Simulation summary

Q: What does transition-state theory on rev-vdW-DF2//r2SCAN+rVV10 (no better than guessing on published processes) give for the initial uptake of MoCl5 after the inhibitor aniline (100 Pa; a full layer wherever it stays) on bare Mo(110) versus α-cristobalite SiO2(101) with 4.9 single silanols per nm² (precursor at 10 Pa) (remark: this method missed its lab check on sticking probabilities; first steps on ideal surfaces, not a film's selectivity; the limits are for a further step that takes 1 s or no time; this approach missed its lab check on selectivity; uptake on hydroxylated cristobalite may be too high)?
A: The lower limit of log10 of the uptake rate on Mo(110) over that on hydroxylated cristobalite (250 °C) is -2.9 and the upper limit of log10 of the uptake rate on Mo(110) over that on hydroxylated cristobalite (250 °C) is 0.0.